We ran r²SCAN on Y6AuZn2 in Immm, orthorhombic and found that its total DOS at the Fermi energy calculated with SOC is 0.85 per eV per atom. When La2IrAuC in P4/mmm, tetragonal is calculated with r²SCAN, the shortest Ir–C bond length is 1.93 Å, the shortest La–C bond length is 2.69 Å and the shortest La–Au bond length is 3.31 Å. When InSn in Cmmm is calculated with r²SCAN, the real part of the relative permittivity at 633 nm is -37 and the imaginary part of the dielectric function at 633 nm is 31. We ran r²SCAN on ZrMo2Fe9 in R-3m, rhombohedral and found that its enthalpy of formation is 0.07 eV per atom. When Sr3Si5 in Cmcm, orthorhombic is calculated with r²SCAN, the d_NN(Si–Si) is 2.44 Å and the shortest Sr–Si bond length is 3.19 Å. When Ni5CuAl6 in Cmmm is calculated with r²SCAN, the volume per atom is 11.9 Å^3/atom. When Mg8PtAu2 in C2/m, monoclinic is calculated with r²SCAN, the wavelength of the reflectance dip is 660 nm and the reflectance at the local minimum of the reflection spectrum is 68 %. When Mg3Pt4Ga4 in Immm, orthorhombic is calculated with r²SCAN, the electric field gradient V_zz at Ga is -8.99 ×10²¹ V/m², the Ga-site field-gradient asymmetry parameter is 0.38, the magnitude of the Ga quadrupole coupling constant is 37.2 MHz and the frequency of the uppermost Ga NQR line is 19.0 MHz. When ordered Zr0.5Ti1.5Co in Cmcm, orthorhombic is calculated with r²SCAN, the Zr 4d contribution to N(E_F) in states per eV per Zr atom is 0.75, the Ti 3d contribution to N(E_F) in states per eV per Ti atom is 0.92 and the Co 3d contribution to N(E_F) in states per eV per Co atom is 0.47. When PdCuSi in P4/nmm, tetragonal is calculated with r²SCAN, the color coordinate L* is 78, the a* (CIELAB colour) is 7, the color parameter b* is 4 and the chroma in the CIE L*a*b* colour space is 8. When Zr3In7 in C2/m is calculated with r²SCAN, the real part of the relative permittivity at 633 nm is 1.9 and the imaginary part of the dielectric function at 633 nm is 26. When KNaCaMg5Si8O22F2 in C2, monoclinic is calculated with r²SCAN, the avg. Bader charge (F) is -0.91 e.